Computed values

| Crystal | Symmetry | Method | Average nearest-neighbor distance around Sb (CN = 2) [angstrom] | Average nearest-neighbor distance around As (CN = 2) [angstrom] |
|---|---|---|---|---|
| ordered SrSb$_{0.5}$As$_{2.5}$ | #8 | DFT (r2SCAN) | 2.603 | 2.474 |